InGa3N3As (P3m1) by PET-OMAD-S (machine-learned potential) => Voigt–Reuss–Hill shear modulus 48.58 GPa, modulus of elasticity (Hill average) 128.2 GPa, elastic constant C11 174.2 GPa, elastic constant C12 93.57 GPa, elastic constant C13 75.25 GPa, elastic constant C33 231.9 GPa